{"formula": "NbMnNi6", "sg": "P4/mmm", "xc": "r²SCAN", "plasma energy [eV]": 3.13, "vF,rms [×10⁵ m/s]": 2.86, "electrical resistivity times electron MFP [×10⁻¹⁶ Ω m²]": 18.9, "minimum plasma frequency [eV]": 2.44, "ωp,max [eV]": 3.42, "resistivity × MFP along the best axis [×10⁻¹⁶ Ω m²]": 16.6}